NbPt2Si3 (Pmc21), neutral missing Pt atom (VPt) (10-fold site), 24-atom host supercell, chemical potentials taken from the elemental phases; DFT-LDA (remark: doubtful: it includes the strain energy of another functional's geometry); energy of formation 2.77 eV
Ba2Li2CS (P-6m2), neutral missing S atom (VS), 24-atom host supercell, chemical potentials taken from the elemental phases; DFT-LDA (remark: doubtful: it includes the strain energy of another functional's geometry); energy of formation 4.80 eV
Sn2PtS6 (P-3m1), neutral Sn on the Pt site (SnPt), 36-atom host supercell, chemical potentials taken from the elemental phases; PET-OMat-S+D3(BJ) (machine-learned potential); energy of formation -0.30 eV
L12 HfIr3, neutral missing Ir atom (VIr), supercell size: 32 atoms, chemical potential limit: Hf-rich; r²SCAN; energy of formation 1.89 eV
potassium tetrachloropalladate(II) (P4/mmm), neutral missing Cl atom (VCl), 28-atom host supercell, chemical potentials taken from the elemental phases; GGA-PBEsol; energy of formation 2.50 eV
2H-molybdenum disulfide (P63/mmc), neutral S self-interstitial (S(i)), supercell size: 24 atoms, chemical potential limit: S-rich; r²SCAN (remark: doubtful: it includes the strain energy of another functional's geometry); energy of formation 3.68 eV
Hf3Sn3N8 (R-3m), neutral missing Sn atom (VSn) (6-fold site), 28-atom host supercell, chemical potentials taken from the elemental phases; PET-OMat-S (machine-learned potential); energy of formation 6.63 eV
AlGaH6 (Imma), neutral missing H atom (VH) (next to 1 Al and 1 Ga), 32-atom host supercell, chemical potentials taken from the elemental phases; r2SCAN+rVV10 (remark: doubtful: it includes the strain energy of another functional's geometry); energy of formation 1.07 eV
Sn3Ge5 (R3m), neutral interstitial F (F(i)), supercell size: 32 atoms, chemical potential limit: Ge-rich; r²SCAN (remark: doubtful: it includes the strain energy of another functional's geometry); energy of formation -2.20 eV
Li2IrIn (F-43m), neutral missing In atom (VIn), 32-atom host supercell, chemical potentials taken from the elemental phases; GGA-PBE (remark: doubtful: it includes the strain energy of another functional's geometry); energy of formation 2.36 eV
Al3As2Sb (I-4m2), neutral missing Al atom (VAl) (next to 4 As), 54-atom host supercell, chemical potentials taken from the elemental phases; revTPSS (remark: doubtful: it includes the strain energy of another functional's geometry); energy of formation 3.46 eV
ScVSi2S2 (P4mm), neutral missing S atom (Va(S)) (next to 4 Sc and 1 V), 24-atom host supercell, chemical potentials taken from the elemental phases; revPBE (remark: doubtful: it includes the strain energy of another functional's geometry); energy of formation 2.44 eV
Mg3ZnO4 (Pmm2), neutral interstitial Cu (Cu(i)), in-plane biaxial strain of +0.75%, (010) orientation (parent hexagonal {0001}), 32-atom simulation cell, elemental phases as reference; MACE-MPA-0+D3(BJ) (machine-learned potential); energy of formation 3.88 eV
BaSrF4 (Pmn21), neutral missing F atom (VF) (next to 1 Ba and 2 Sr), 24-atom host supercell, chemical potentials taken from the elemental phases; GGA-PBE; energy of formation 6.28 eV
Mg2GaAl3O8 (P1), neutral missing O atom (VO) (site 7 of 8), 28-atom host supercell, chemical potentials taken from the elemental phases; DFT-LDA (remark: doubtful: it includes the strain energy of another functional's geometry); energy of formation 4.55 eV
WTaS4 (P-6m2), neutral W vacancy, 24-atom cell, from the pure elements; DFT-LDA (remark: doubtful: it includes the strain energy of another functional's geometry); energy of formation 6.43 eV
YSc (P-6m2), neutral missing Sc atom (VSc), biaxially strained by -2.4% in the (0001) plane, supercell of 36 atoms, yttrium-rich; GGA-PBEsol; energy of formation 1.81 eV
Cu6As2P3Br3 (R3), neutral missing As atom (VAs) (site 1 of 2), 28-atom host supercell, chemical potentials taken from the elemental phases; GGA-PBE; energy of formation 0.15 eV
InGaS2 (Pmn21), neutral In on the Ga site (InGa), 32-atom host supercell, chemical potentials taken from the elemental phases; GGA-PBEsol; energy of formation 0.17 eV
willemite-II silicon nitride, neutral Si on the N site (SiN), supercell size: 28 atoms, chemical potential limit: Si-rich; MACE-MPA-0 (machine-learned potential); energy of formation 4.66 eV
WVS4 (P-6m2), neutral S vacancy (next to 3 V), 24-atom cell, from the pure elements; DFT-LDA (remark: doubtful: it includes the strain energy of another functional's geometry); energy of formation 1.90 eV
alpha-cristobalite SiO2 (P41212), neutral O vacancy, 24-atom cell, O-rich; GGA-PBEsol (remark: doubtful); energy of formation 5.21 eV
cubic boron arsenide (F-43m), neutral As self-interstitial (As(i)), supercell size: 32 atoms, chemical potential limit: As-rich; GGA-PBE; energy of formation 7.64 eV
RbKH2 (R-3m), neutral H self-interstitial (H(i)), 28-atom host supercell, chemical potentials taken from the elemental phases; GGA-PBE; energy of formation 1.23 eV